formula & symmetry & case & functional & work function Φ [eV] & experiment \\
\hline
Cr2Mn3Ga & P4/mmm & (110) surface plane & r²SCAN & 4.54 & - \\
HfPt8 & I4/mmm & (211) surface & r2SCAN+rVV10 & 5.10 & - \\
NaIrIn5 & P4/mmm & (112) surface plane & r²SCAN & 3.97 & - \\
PrPd2Ga & Pnma & (100) surface plane & r²SCAN & 2.69 & - \\
CaIn2Bi & P4/mmm & (112) surface plane & r2SCAN+rVV10 & 3.69 & - \\
Ca3Ni4Si4 & Immm & (101) surface, no spin & PBEsol & 2.76 & - \\
Sr9Sn3N2 & P-3m1 & (01-11) surface plane & r²SCAN & 2.62 & - \\
BaPdGe2 & Pmmn & (001) surface plane & r²SCAN & 1.63 & - \\
Si2Te & Cmcm & (010) surface plane & r2SCAN+rVV10 & 4.13 & - \\
fluorite-type nickel disilicide & - & (331) surface plane, NSP calculation & PBEsol & 4.76 & NiSi2 (Fm-3m): work function = 5.03 eV \\
ZrNbSi & I4/mmm & (001) surface plane & PBEsol & 3.14 & - \\
Tb2NiSi2 & C2/m & (20-1) surface plane, NSP calculation & r²SCAN & 2.69 & - \\